DFT results

the gas-phase dissociation Ta(NEt2)2 → Ta(NEt2) + NEt2 by ωB97M-V//ωB97X-D3(BJ) (remark: not checked against measurements) → bond dissociation energy at 0 K 3.93 eV
cluster of 6 Cu atoms on Cu(100), lowest form found, unreacted with the surface by r2SCAN+rVV10 (remark: this method missed its lab check; a larger cell may hold a lower, longer shape) → binding energy per atom against isolated adatoms (positive if bound) 0.39 eV, energy to detach one atom as an isolated adatom 0.59 eV, energy per atom relative to the bulk metal 0.34 eV, binding energy per atom against free atoms (positive if bound) 3.80 eV, energy to split into adsorbed clusters of 4 and 2 atoms 0.61 eV, energy to split into adsorbed clusters of 3 and 3 atoms 0.72 eV
c-silicon, Al–Cr defect pair (Al_Si–Crᵢ), charge +1, spin 2, about Cs symmetry, nucleus: Cr with 1 Al at 2.48 Å and 9 Si at 2.53 to 2.83 Å, part of the defect and with the most spin by PBEsol on HSE06 geometries (remark: not checked against measurements) → quadrupole coupling eQVzz/h of ⁵³Cr 9.53 MHz
amorphous 2:1:1 indium-gallium-zinc oxide, O atom (neighbours Ga at 1.92 Å (which has 3 O), In at 2.15 Å (5 O), In at 2.23 Å (6 O), In at 2.39 Å (6 O); 3.2 Å from the defect) at an O vacancy (charge 0; the missing O was bonded to 1 In, 1 Ga and 1 Zn; nearest metals Ga at 1.5 Å, In at 1.9 Å, Zn at 2.5 Å, Ga at 3.4 Å and Zn at 3.5 Å) by LAK on r2SCAN geometries (remark: such values missed their lab check; a learned potential made the glass) → quadrupole coupling C_Q of ¹⁷O 1.63 MHz, field-gradient asymmetry η 0.46
LuMo6S8 (space group R-3), r2SCAN structure by LAK → product ρλ of resistivity and mean free path (constant mean free path, along a) 109 ×10⁻¹⁶ Ω m², product ρλ of resistivity and mean free path (constant mean free path, along c) 22.5 ×10⁻¹⁶ Ω m², product ρλ of resistivity and mean free path (constant mean free path, from the conductivity's mean over directions) 47.7 ×10⁻¹⁶ Ω m²
one Nb adatom on freestanding monolayer h-BN with a ring vacancy of six atoms, where it lands by r2SCAN+rVV10 → Bader charge of Nb 1.26 e, Hirshfeld moment of Nb 2.26 μB, net spin moment 3 μB, shortest Nb-N distance 2.11 Å, shortest Nb-B distance 2.33 Å
Na at an W site in a-W₄N, mean over sites by PBEsol on r2SCAN geometries (remark: not checked against measurements; a learned potential made the glass; some hops differ from the host atom's; only 1 site gave a value; sites were chosen for an easy hop of the host's atom) → binding energy to a neighbouring W vacancy (positive if they attract) 1.50 eV
reaction Mo(acac)* + H* → Mo* + Hacac* on Mo(110), Hacac: acetylacetone (enol), acac: acetylacetonate by harmonic transition-state theory on optB88-vdW//rev-vdW-DF2 (remark: the same calculation in rev-vdW-DF2 missed its lab check on barriers; the barrier may be far too high, as the path may not begin at the reactant's lowest pose; only an estimate, as no saddle converged) → log10 of the forward rate constant in s⁻¹ (200 °C, per site at unit coverages) -3.9, log10 of the forward rate constant in s⁻¹ (300 °C, per site at unit coverages) -1.1, log10 of the forward rate constant in s⁻¹ (400 °C, per site at unit coverages) 0.9, log10 of the backward rate constant in s⁻¹ (300 °C, per site at unit coverages) 10.1